{"compound": "bare monoclinic HfO2(-111)", "system": "surface Hf atom (bonded to 6 O, and to S of the adsorbate; 1.1 Å below the adsorbate-free surface's top heavy atom) beside intact adsorbed H2S, coverage 0.76 per nm²", "method": "PBEsol ΔSCF on r2SCAN+rVV10 geometries", "remark": "its lab check passed, but had no case like this; its calibration, in a metal, may not carry over; at best metastable, as a reacted form is lower; less sure for a transition metal in a compound", "BE(Hf 4f7/2) relative to E_vac of the surface prior to adsorption (single-line experimental calibration) [eV]": 21.45}